{"compound": "YSc2AlN4", "space_group": "R-3m", "method": "HSE06", "calculated widest gap near the Fermi level [eV]": 1.149, "calculated gap between filled and empty levels [eV]": 1.149}
{"compound": "Ag5Se", "space_group": "P-62m", "system": "v_Se^{0} center, 36-atom cell", "method": "HSE06", "density of states within about 0.4 eV of the Fermi level [states/eV per atom]": 0.161}
{"compound": "CsFeMo2O8", "space_group": "P-3", "system": "Li_i^{0} center, 36-atom cell, from the pure elements", "method": "r2SCAN", "remark": "not the ground state; doubtful", "formation energy [eV]": -2.01}
{"compound": "Ti2BN", "space_group": "Cmcm", "system": "(100) face, 7.8 Å film", "method": "LDA", "density of states within about 0.2 eV of the Fermi level [states/eV per atom]": 0.554}